Simulation summary

DFT (PBEsol) gives ordered Ga0.4Al0.6P (space group Cm, No. 8) (under uniaxial strain of +1.5% in the [100] direction) a strong-absorption onset (α = 10 μm⁻¹) of 2.911 eV, a R(589 nm) of 31.74 %, a refractive index at 589 nm of 3.580, an optical constant k at λ = 589 nm of 0.013, a refractive index at 193 nm of 1.189 and an optical constant k at λ = 193 nm of 2.736.
DFT (PBEsol) predicts that CdNb2O6 (space group C2/m, No. 12) has a strong-absorption onset (α = 10 μm⁻¹) of 4.123 eV, a R(589 nm) of 15.76 %, a refractive index at 589 nm of 2.317, an optical constant k at λ = 589 nm of 0.000, a refractive index at 193 nm of 1.802 and an optical constant k at λ = 193 nm of 1.289.
hybrid DFT (HSE06) predicts that MgZnBiSbN4 (space group Pc, No. 7) has a strong-absorption onset (α = 10 μm⁻¹) of 2.413 eV, a R(589 nm) of 27.75 %, a refractive index at 589 nm of 3.226, an optical constant k at λ = 589 nm of 0.002, a refractive index at 193 nm of 2.171 and an optical constant k at λ = 193 nm of 1.494.
mBJ predicts that Ca2SnSe4 (space group Cmmm, No. 65) has a strong-absorption onset (α = 10 μm⁻¹) of 2.651 eV, a R(589 nm) of 21.03 %, a refractive index at 589 nm of 2.675, an optical constant k at λ = 589 nm of 0.206, a refractive index at 193 nm of 2.219 and an optical constant k at λ = 193 nm of 2.296.
GW (G0W0 from r2SCAN) gives Ti3FeO6 (space group Cmc21, No. 36) a strong-absorption onset (α = 10 μm⁻¹) of 0.686 eV, a R(589 nm) of 28.01 %, a refractive index at 589 nm of 2.121, an optical constant k at λ = 589 nm of 1.430, a refractive index at 193 nm of 2.646 and an optical constant k at λ = 193 nm of 1.393.
DFT (r2SCAN) predicts that InGa4AlN6 (space group P3, No. 143) (under uniaxial strain of -0.5% in the [0001] direction) has a strong-absorption onset (α = 10 μm⁻¹) of 3.787 eV, a R(589 nm) of 18.16 %, a refractive index at 589 nm of 2.486, an optical constant k at λ = 589 nm of 0.003, a refractive index at 193 nm of 2.716 and an optical constant k at λ = 193 nm of 1.114.
v2-sregTM gives B6As5Sb (space group Pm, No. 6) a strong-absorption onset (α = 10 μm⁻¹) of 3.217 eV, a R(589 nm) of 30.60 %, a refractive index at 589 nm of 3.476, an optical constant k at λ = 589 nm of 0.005, a refractive index at 193 nm of 2.114 and an optical constant k at λ = 193 nm of 3.417.
DFT (r2SCAN) gives cinnabar CdTe (sheared by +2.4% between the [11-20] and [0001] axes) a strong-absorption onset (α = 10 μm⁻¹) of 2.383 eV, a R(589 nm) of 33.68 %, a refractive index at 589 nm of 3.748, an optical constant k at λ = 589 nm of 0.254, a refractive index at 193 nm of 1.196 and an optical constant k at λ = 193 nm of 2.048. In the lab, unstrained CdTe (F-43m) shows a refractive index of 2.69 (single crystal, typical value).